First-principles data

Within HSE06 hybrid DFT, RuNi2Cu (P-6m2) (ε_biax = -0.5% in the (11-20) plane) is found to have a computed bandgap energy of 0.00 eV.
Within HSE06 hybrid DFT, CuAgHgI4 (I-4) is found to have a computed bandgap energy of 2.11 eV.